First-principles data

Calculations on electron transport in orthorhombic tungsten oxide WO3 (Cmcm) with r2SCAN + SOC yield a highest power factor over relaxation time (with a coefficient of at least 100 microvolt per K, 300 K) of 17 ×10¹⁰ W/(m K² s).
With r²SCAN, we obtain for orthorhombic C2CoN7Sr6 (P21212) a volume of 17 Å³ per atom.
Calculations on monoclinic AgO8S2V (C2/m) with r2SCAN+U yield a mean on site force constant (Ag) of 42 N/m, a mean on site force constant (V) of 322 N/m, a mean on site force constant (S) of 1185 N/m and a mean on site force constant (O) of 361 N/m.
With r²SCAN, we obtain for hexagonal Ca-Cu compound CaCu5 (P6/mmm) a plasma energy (a) of 5.5 eV and a plasma energy (c) of 8.2 eV.
Calculations on trigonal calcium nickel manganese oxide Ca2NiMnO6 (P312) (at 300 K) with r2SCAN+U yield a median speed (heat carriers along the best direction) of 5.9 km/s and a median lifetime (heat carriers along the best direction) of 7.9 ps.
With r2SCAN and HSE06, we obtain for rhombohedral palladium ruthenium fluoride PdRuF6 (R-3) a highest polar longitudinal frequency of 663 cm-1.
With r²SCAN, we obtain for CuGeAsSe (R3m) a compliances at 0 K (S11 + S12) of 7.12 1/TPa, a compliances at 0 K (S13) of -2.01 1/TPa and a compliances at 0 K (S33) of 8.34 1/TPa.
With r²SCAN, we obtain for CuAu-type GaInP2 a largest shear thickness coupling k2 of 0.1 %, a largest clamped film e31f of 0.09 C/m² and a largest harvesting figure of 0.1 GPa.
With PBEsol+U, we obtain for rhombohedral perovskite CuLaO3 an electronic permittivity of 31.1, an ionic permittivity of 17.6, a refractive index of 5.57, a birefringence of 0.259, a reflectance below the gap of 0.484 and an electronic polarisability of 12.4 Å³ per formula unit.
With r²SCAN, we obtain for rhombohedral B2MgO6Zr (R-3) (at 600 K) a frequency below which heat is carried (50%) of 101 cm-1 and a frequency below which heat is carried (90%) of 296 cm-1.
With r²SCAN, we obtain for hexagonal potassium thorium fluoride K2ThF6 (P-62m) a mean phonon frequency (K) of 136 cm-1, a mean phonon frequency (Th) of 131 cm-1 and a mean phonon frequency (F) of 258 cm-1.
With r2SCAN+rVV10, we obtain for Th3P4-type Sb4U3 (remark: has imaginary modes) a most imaginary phonon frequency of -48 cm-1 and a highest phonon frequency of 152 cm-1.